At the rVV10 level, Mo2TiVSe8 (Pmm2) shows a volume of 21.5 Å³ per atom.
At the HSE06 level, MnNi<sub>7</sub> (Fm-3m) (at 16 GPa) shows a volume of 10.4 Å³ per atom.
According to r2SCAN, SrCa<sub>3</sub>MgIn<sub>3</sub> (R3m) (ordered R3m structure with 25% unlike-atom pairs) has a volume of 30.0 Å³ per atom.
According to r2SCAN, La<sub>3</sub>Ir<sub>7</sub>Pd<sub>2</sub> (R-3m) has a volume of 18.5 Å³ per atom.